First-principles data

## hafnium oxide HfO2 (Pbcn, orthorhombic)
r2SCAN shifted to the HSE06 gap results
refractive index at long wavelengths: 2.02
electronic permittivity: 4.07
refractive index at 589 nm: 2.05
birefringence at long wavelengths: 0.061
birefringence at 589 nm: 0.064
Abbe number: 45
experiment: HfO2 (phase not stated): refractive index 2.122 (at 589 nm), electronic permittivity 4 (refractive index squared)

## Rb2USCl5 (I4mm)
r2SCAN+U shifted to the HSE06 gap results
refractive index at long wavelengths: 1.82
electronic permittivity: 3.30
refractive index at 589 nm: 1.88
birefringence at long wavelengths: 0.153
birefringence at 589 nm: 0.200
Abbe number: 15

## Hg2P3Cl (C2/c)
r2SCAN shifted to the HSE06 gap results
refractive index at long wavelengths: 3.09
electronic permittivity: 9.52
refractive index at 589 nm: 3.69
birefringence at long wavelengths: 0.167
birefringence at 589 nm: 0.303
onset of direct absorption at 1 per μm: 2.27 eV

## C2H6FeO6 (P21/c, monoclinic)
r2SCAN+U+rVV10 shifted to the HSE06 gap results
refractive index at long wavelengths: 1.58
electronic permittivity: 2.50
refractive index at 589 nm: 1.60
birefringence at long wavelengths: 0.089
birefringence at 589 nm: 0.097
Abbe number: 44